First-principles data

compound; symmetry; system; functional; remark; result
pyrite-type PbO2; -; Bi_Pb, site fraction 1/16; hybrid DFT (HSE06); -; computed energy gap between occupied and unoccupied states 0.000 eV
In4S2Se3Te; -; neutral Te-on-S antisite (site 1 of 2) in a sheet, 20-atom cell; r²SCAN+SOC; doubtful; ionization potential (IP) 5.84 eV
Ca3Pt7Zn2; C2/m, monoclinic; Al_Zn, site fraction 1/6; rev-vdW-DF2; -; near-Fermi-level density of states (DOS, window half-width ≈ 0.4 eV) 0.499 states/eV per atom
NiCuAl; Cmcm, orthorhombic; (001)-oriented surface, film thickness 9.5 Å; DFT (r2SCAN); -; "average nearest-neighbour interatomic distance 2.444 Å; film thickness t from the outermost nuclear positions 7.737 Å; shortest interatomic contact 2.405 Å"